Q: What does r2SCAN give for tetragonal Bi1 Pd2 Sb5 Zr4 (I-42m) (remark: doubtful)?
A: The mixing energy relative to Zr₂PdSb₃ and Zr₂PdBi₃ in the P-4m2 structure is 15.89 meV per atom.